Calculated properties

Q: What does PBE+D3(BJ) give for ordered Mo0.5W0.5Se2 (P-3m1)?
A: The length of lattice vector a is 3.280 Å and the cell length c is 25.52 Å.

Task: estimate the PBE result for La_Sr (12-fold site) in Ruddlesden–Popper Sr3Ti2O7 (I4/mmm) (1 of 6 replaced).
Answer: length of lattice vector a 3.943 Å, cell length c 20.44 Å, average distance from the dopant site to its 12 nearest neighbors 2.756 Å and change in cell volume per atom 0.243 %

Q: What does PBEsol give for Fe_W in NbWC (P3m1) (1 of 9 replaced)?
A: The length of lattice vector a is 3.069 Å, the cell length c is 4.738 Å, the average distance from the dopant site to its 3 nearest neighbors is 2.023 Å and the change in cell volume per atom is -1.059 %.

Q: What does PBEsol give for Sb_Cd in CdIn2O4 (I41/amd) (1 of 4 replaced)?
A: The length of lattice vector a is 6.552 Å, the cell length c is 9.265 Å, the average distance from the dopant site to its 4 nearest neighbors is 2.184 Å and the change in cell volume per atom is 1.880 %.